Task: estimate the PBEsol result for orthorhombic LiInTe in Pnma.
Answer: CBM effective mass 0.24 m_e

Task: estimate the SCAN result for Ca2ZrHfO6 in P4mm.
Answer: CBM effective mass 0.56 m_e

Task: estimate the PBE result for pyrochlore Nb2Pb2O7 ((001) plane strained biaxially by -2.4%, remaining dimensions unchanged).
Answer: CBM effective mass 0.87 m_e

Q: What does r²SCAN give for orthorhombic InAsO4 in Cmmm?
A: The CBM effective mass is 0.20 m_e.